Simulation summary

Ag3CdCl8 (C2/m) was studied in r2SCAN+rVV10, where its closest Ag–Cl contact distance equals 2.45 Å and its closest Cd–Cl contact distance equals 2.58 Å.